- Ba2Pd2TeSeO12 in C2: r²SCAN atomic volume 14.8 Å³/atom
- Ni5PtFeMn in P4/mmm, on the lattice of MnFeCoNi5: PBEsol+DMFT largest lasting magnetic moment of any d shell in the paramagnetic regime 3.288 μ_B, largest instantaneous d-shell moment m_inst 3.508 μ_B
- Ba2Li2STeF2 in P4mm: LDA calculated band gap 2.66 eV
- Al3Ni3Si in R-3m: GGA-PBEsol elastic stiffness c33 301.6 GPa, elastic stiffness c44 73.83 GPa, isotropic Poisson ratio (VRH) 0.277, aggregate compressional wave velocity VP 7.138 km/s, transverse sound velocity vt of the polycrystalline aggregate 3.966 km/s, Debye temperature from elastic constants 563.6 K
- Sn2GeSeTe2 in P3m1, -1% biaxial strain in the (0001) plane: r²SCAN E(ε) − E(0) 1.421 meV/atom, mean biaxial stress (tension positive) -0.733 GPa
- Cd3Mg4SSe6 in Cm: CAM-B3LYP calculated band gap 5.34 eV
- NaSnCl3 in P1, on the lattice of AgSnCl3: TASK calculated band gap 4.20 eV
- Ba3Tb2O5Cl2 in I4/mmm, -1.2% biaxial strain in the (110) plane: HSEsol magnetic moment per atom 1.00 Bohr magnetons per atom
- CuHg2GaSe3S in Cm, Cm order with 67% unlike pairs: GGA-PBEsol atomic volume 24.3 Å³/atom
- C12H9NOS2 in P21/c: HSE06+D3(BJ) (remark: doubtful: the cell isn't fully relaxed) calculated minimum direct energy gap 3.614 eV, hole effective mass mh* harmonically averaged over directions 1.877 m0
- VAu3NaTe4 in P-43m: r²SCAN magnetic moment per atom 0.11 Bohr magnetons per atom
- C10H6Br2AgI4N2 in P-1: LDA (remark: doubtful: the average over energy may be far from the value at the Fermi level itself, and can even change the other way) near-Fermi-level density of states (DOS, window half-width ≈ 0.4 eV) 0.114 states/eV per atom